orthorhombic Pd₃PtSiGe₃ in Imm2, No. 44 by r2SCAN => Pt–neighbour distance averaged over the 6 closest atoms 2.581 Å
monoclinic Zr₂SnPtS₈ in C2/m, No. 12 by r2SCAN+D3(BJ) => Pt–neighbour distance averaged over the 6 closest atoms 2.426 Å, Sn–neighbour distance averaged over the 6 closest atoms 2.564 Å